YSc4Ir5 (P4/mmm), (110) surface, 9.1 Å film by r²SCAN+rVV10 => computed band gap 0.00 eV
BiSeBr (P3m1) by sX-LDA => computed band gap 1.68 eV; vs measured: BiSeBr (Pnma): optical gap 1.5 eV (light polarised E parallel to c)
Ca3Ag3AsP2 (P-6) by r2SCAN => computed band gap 0.00 eV
AlSiTe (R-3m) by HISS+SOC => computed band gap 1.65 eV
K2NaI3 (Immm), (100) surface, 4.8 Å film by HSE06 => computed band gap 4.75 eV
Ti6N2O (P-31m) by HSE06 => computed band gap 0.00 eV
HfBi2Sb (Cmc21) by PBEsol => computed band gap 0.00 eV
Ca4BiTe2I(100) surface (I4/mmm), 12.7-Å-thick slab by HSE06 => computed band gap 1.92 eV